| Crystal | Symmetry | Method | Lowest optical phonon frequency at Γ (imaginary shown as negative) [1/cm] |
|---|---|---|---|
| Fe$_7$Ti$_2$ | Fmmm, No. 69 | PET-OMat-S (machine-learned potential) | 81.88 |
| Cu$_2$RuV | P4/mmm, No. 123 | PET-OMat-S (machine-learned potential) | 157.7 |
| Pt$_4$Co$_2$Ru$_2$Fe | Cm, No. 8 | PET-OMat-S (machine-learned potential) | 82.49 |
| Ni$_3$Co | I4/mmm, No. 139 | DFT-r2SCAN | 205.1 |